Ge2O8PaY (space group I-4m2)
functional: r²SCAN
elastic constant (C11): 309 GPa
elastic constant (C12): 70.5 GPa
elastic constant (C13): 120 GPa
elastic constant (C33): 375 GPa
elastic constant (C44): 65.3 GPa
elastic constant (C66): 26.3 GPa

ZnFe2(SO4)4·14H2O (space group P-1)
functional: r2SCAN+U+rVV10
electrons per atom (filled shells, S 3p): 1.2
band centre from the valence band top (filled shells, S 3p): -5.95 eV
electrons per atom (filled shells, O 2p): 5.0
band centre from the valence band top (filled shells, O 2p): -3.27 eV

BaNiSb (space group P213)
functional: r2SCAN+rVV10
interband ε2 (0.5 eV): 63
interband ε2 (0.75 eV): 8.5
interband ε2 (1 eV): 11
interband ε2 (1.25 eV): 19
interband ε2 (1.5 eV): 21
interband ε2 (2 eV): 12

LaFe2Si2 (space group I4/mmm)
functional: r²SCAN
absorption of a small sphere in water (400 to 700 nm): 15 μm²/μm³
absorption of a small sphere in water (700 to 1350 nm): 5.7 μm²/μm³

Pd2SnTe3 (space group P-3m1), 119Sn Mössbauer spectrum
functional: r2SCAN+rVV10
isomer shift against CaSnO3 or SnO2 (Sn): 2.83 mm/s
quadrupole splitting (Sn): 0.12 mm/s
field gradient Vzz (Sn): -1.43 ×10²¹ V/m²
field gradient's asymmetry (Sn): 0.00

RuV4W (space group P4/mmm)
functional: r²SCAN
remark: metallic, and in good metals electrons carry most of the heat
electronic thermal conductivity by Wiedemann Franz at 300 K: 85 W/(m K)
bulk over shear modulus: 2.80
longitudinal sound speed: 6.01 km/s
transverse sound speed: 2.96 km/s
mean sound speed: 3.32 km/s
Debye temperature: 414 K
minimum lattice thermal conductivity: 1.2 W/(m K)

Ni4P2Ti (space group P42/mnm)
functional: r²SCAN
site moments (Ti): 0.29 μB
site moments (Ni): 0.09 μB

C2PSiV4 (space group P-6m2)
functional: r²SCAN
mean Bader charge (V): 1.32 e
mean Bader charge (Si): -0.77 e
mean Bader charge (C): -1.72 e
mean Bader charge (P): -1.06 e

AgTe3TlU (space group Cmcm)
functional: r2SCAN+rVV10
nearest neighbours (Ag–Te): 2.77 Å
nearest neighbours (U–Te): 3.08 Å
nearest neighbours (Tl–Te): 3.49 Å

MoO8S2 (space group P-1)
functional: r2SCAN+U+rVV10
elastic constant (C45): 0.2 GPa
elastic constant (C46): -0.5 GPa
elastic constant (C56): 6.0 GPa

Ge4Ir3La2Ru (space group P-4m2)
functional: r²SCAN
volume: 19 Å³/atom

RbLuCuTe3 (space group Cmcm)
functional: r2SCAN+rVV10
colour CIELAB (L*): 48
colour CIELAB (a*): -2
colour CIELAB (b*): -13
colour CIELAB (C*): 14